Computed values

In7GaSe6S2 (P1) / rVV10 / calculated HOMO-LUMO gap: 0.044 eV
hexalithium uranate (Li₆UO₆) (R-3m, no. 166), chlorine substituting for oxygen (Cl_{O}), 1 out of 24 / HSE / calculated HOMO-LUMO gap: 1.927 eV / total magnetic moment per cell: 1 Bohr magnetons / max. atomic spin moment ms: 1.079 Bohr magnetons